a-Si<sub>3</sub>N<sub>4</sub> with 4.3 NH<sub>2</sub>/nm² and 4.3 NH/nm², reaction N-H* + HfCp(OMe)3 → N-Hf(C5H5)(OMe)2* + MeOH (HfCp(OMe)3 = (cyclopentadienyl)trimethoxohafnium), 1.16 nm² periodic slab model by rev-vdW-DF2//r2SCAN+rVV10 (remark: not checked against measurements; its edge-sharing tetrahedra may be unusually reactive; one patch of a glass that a learned potential made; the slab has a lower form) => ΔE, separated reactants → adsorbed products -0.38 eV, reaction energy from the separated reactants to the separated products 0.02 eV, byproduct desorption energy, E<sub>des</sub> 0.40 eV
bare ruthenium(0001), reaction Ru(tmm)(CO)3 → Ru(tmm)(CO)2* + CO* (Ru(tmm)(CO)3 = tricarbonyl(trimethylenemethane)ruthenium) at a full inhibitor layer of butanal (bound by butanal → C4H7O* + ½ H2; 3.8 per nm²), less one molecule per cell,, 1.57 nm² periodic slab model by r2SCAN+rVV10 (remark: not checked against measurements; the inhibitors move aside, over an unknown barrier) => ΔE, separated reactants → adsorbed products -1.70 eV